crystal & space group & case & method & remark & result \\
\hline
amorphous Al$_2$O$_3$ surface at a coverage of 7.2 OH per nm² & - & surface O atom (bonded to H and Al, and to Ta of the adsorbate; 0.6 Å below the adsorbate-free surface's top heavy atom) beside reacted Ta(NMe2)5 (turned into C10H31N5Ta (with H from the slab, on O)), at a coverage of 0.45/nm² & PBEsol ΔSCF on r2SCAN+rVV10 geometries & its lab check passed, but had no case like this; one small patch, and a learned potential made the glass; the surface is metastable, as it has a lower form; other products may be lower & BE(O 1s) relative to E$_{vac}$ of the surface prior to adsorption (single-line experimental calibration) 536.77 eV; O 1s CLS relative to the substrate component 0.73 eV \\
CaPd2P2 & I4/mmm & - & TASK & not checked against measurements & ρλ along the a axis at constant λ 16.3 ×10⁻¹⁶ Ω m²; ρ₀λ product along c (constant mean free path approximation) 9.69 ×10⁻¹⁶ Ω m²; directionally averaged resistivity–mean free path product, constant-λ approximation 13.3 ×10⁻¹⁶ Ω m² \\